First-principles data

When the reaction La-O + H2 → La-H + H-O of one molecule with one La-O bond in vitreous LaAlO3 (at one 2.22 Å bond picked for a low product, with the attacked La bonded to 6 O, and the leaving O to 3 La at angles of 118° and 127° to the bond, before the molecule comes) is calculated with r²SCAN+rVV10 (remark: a learned potential made the glass), the Bader charge on La at the site of attack is 2.17 e and the leaving O Bader charge is -1.34 e.
When the reaction La-O + CH3OH → La-OCH3 + H-O of one molecule with one La-O bond in vitreous La2Si2O7 (at a typical 2.74 Å La–O bond (attacked La with CN = 7 to O, leaving O bound to 4 La, angles 94°, 105° and 133° to the bond), final state) is calculated with r²SCAN+rVV10 (remark: a learned potential made the glass; other bonds change too), the Bader charge on La at the site of attack is 2.21 e, the leaving O Bader charge is -1.35 e, the Bader charge of the oxygen from the molecule is -1.26 e and the partial charge (Bader) on the transferred H is 0.63 e.
We ran r²SCAN+rVV10 on the reaction La-O + HF → La-F + H-O of one molecule with one La-O bond in vitreous La2Hf2O7 (a single representative La–O bond, 2.58 Å, whose attacked La has 9 O nearest neighbours and whose leaving O has 2 Hf and 2 La at angles of 92°, 98° and 140° to it, after the reaction step) (remark: a learned potential made the glass; other bonds change too; the molecule falls apart with no barrier; the attacked bond doesn't fully break) and found that its Bader charge on La at the site of attack is 2.23 e, its leaving O Bader charge is -1.37 e, its Bader charge of the fluorine from the molecule is -0.80 e and its partial charge (Bader) on the transferred H is 0.63 e.